Calculated properties

When an In atom (with a share of the trapped electrons; neighbours O at 2.12, 2.17, 2.20 and 2.57 Å; nearest metal Ga at 2.95 Å; 1.68 Å from the defect) at an O vacancy (charge 0; the missing O was bonded to 1 In, 1 Ga and 1 Zn; nearest metals In at 1.7 Å, Ga at 1.7 Å, Zn at 2.4 Å, Ga at 3.0 Å and Zn at 3.7 Å) in low-density a-InGaZnO4 model with ρ = 4.75 g·cm⁻³ is calculated with HSE06 ΔSCF on r²SCAN geometries (remark: not checked against measurements; a learned potential made the glass), the In 3d binding energy relative to the average for indium in the defect-free film is -0.14 eV.